Computed values

According to r2SCAN, GeRhY (Pnma) has a 4p orbital population per Ge atom (occupied states) of 2.9 and a DOS-weighted average of E − E$_F$ over occupied Ge 4p states of -3.13 eV.

At the r2SCAN level, O$_8$PbRaS$_2$ (Pmc2$_1$) shows an electric field gradient V$_{zz}$ at Ra of -24.6 ×10²¹ V/m², an asymmetry parameter η of the Ra EFG tensor of 0.11, an electric field gradient V$_{zz}$ at Pb of -1.74 ×10²¹ V/m² and an asymmetry parameter η of the Pb EFG tensor of 0.73.

At the r2SCAN level, Na2HfReO6 (I4/m) shows an average Bader volume of Na of 8.4 Å³, an average Bader volume of Hf of 9.9 Å³, an average Bader volume of Re of 9.1 Å³ and an average Bader volume of O of 13.9 Å³.

At the r²SCAN+rVV10 shifted to the HSE06 gap level, AgKTe$_3$U (Cmcm) shows a refractive index extrapolated to infinite wavelength of 2.70, an ε$_∞$ of 7.31, an optical constant n at 589 nm of 3.02, a birefringence in the long-wavelength limit of 0.303, a 589 nm birefringence of 0.444 and a direct absorption onset at α = 1 μm⁻¹ of 1.92 eV.